Computed values

compound & space group & case & method & remark & result \\
\hline
monoclinic HfO2 & P21/c & P on O's site, threefold O site, charge +1, P relaxed off the site, like an interstitial beside a vacancy, no free-carrier scattering, 1e20 defects/cm³ & r2SCAN + T-matrix and Boltzmann transport & this method missed its lab check on dopants that give free carriers; the defect's scattering is probably a little low; the host's anharmonic force constants fit less well than usual & average defect scattering rate of 1.5 THz phonons from the force-constant difference alone 7.5 ns⁻¹; average defect scattering rate of 2 THz phonons from the force-constant difference alone 29 ns⁻¹; average defect scattering rate of 3 THz phonons from the force-constant difference alone 72 ns⁻¹; average defect scattering rate of 4 THz phonons from the force-constant difference alone 86 ns⁻¹; average defect scattering rate of 6 THz phonons from the force-constant difference alone 130 ns⁻¹; average defect scattering rate of 8 THz phonons from the force-constant difference alone 130 ns⁻¹ \\
rutile SnO$_2$ & - & substitutional La on the Sn site (LaSn), N$_{defect}$ = 1e20 cm^-3, charge state -1, free-carrier scattering omitted & r2SCAN + T-matrix and Boltzmann transport & this method missed its lab check on dopants that give free carriers; the defect's scattering is probably a little low & average defect scattering rate of 1.5 THz phonons from the force-constant difference alone 8.0 ns⁻¹; average defect scattering rate of 2 THz phonons from the force-constant difference alone 18 ns⁻¹; average defect scattering rate of 3 THz phonons from the force-constant difference alone 81 ns⁻¹; average defect scattering rate of 4 THz phonons from the force-constant difference alone 85 ns⁻¹; average defect scattering rate of 6 THz phonons from the force-constant difference alone 130 ns⁻¹; average defect scattering rate of 8 THz phonons from the force-constant difference alone 100 ns⁻¹ \\
c-BN & - & substitutional La on the B site (LaB), N$_{defect}$ = 1e20 cm^-3, charge state +2, free-carrier scattering omitted & r2SCAN + T-matrix and Boltzmann transport & this method missed its lab check on dopants that give free carriers; the defect's scattering is probably a little low & average defect scattering rate of 3 THz phonons from the force-constant difference alone 0.32 ns⁻¹; average defect scattering rate of 4 THz phonons from the force-constant difference alone 1.1 ns⁻¹; average defect scattering rate of 6 THz phonons from the force-constant difference alone 6.2 ns⁻¹; average defect scattering rate of 8 THz phonons from the force-constant difference alone 25 ns⁻¹; average defect scattering rate of 12 THz phonons from the force-constant difference alone 210 ns⁻¹; average defect scattering rate of 16 THz phonons from the force-constant difference alone 170 ns⁻¹ \\
ZnInGaO$_4$ & #160 & substitutional Pt on the Ga site (PtGa), ordered structure, charge state -1, off-center Pt, free-carrier scattering neglected, defect concentration 1 × 10²⁰ cm⁻³ & r2SCAN + T-matrix and Boltzmann transport & this method missed its lab check on dopants that give free carriers; the defect's scattering is probably a little low; the real, disordered material conducts heat much less well & average defect scattering rate of 0.5 THz phonons from the force-constant difference alone 0.035 ns⁻¹; average defect scattering rate of 1 THz phonons from the force-constant difference alone 0.63 ns⁻¹; average defect scattering rate of 1.5 THz phonons from the force-constant difference alone 3.9 ns⁻¹; average defect scattering rate of 2 THz phonons from the force-constant difference alone 20 ns⁻¹; average defect scattering rate of 3 THz phonons from the force-constant difference alone 60 ns⁻¹; average defect scattering rate of 4 THz phonons from the force-constant difference alone 56 ns⁻¹ \\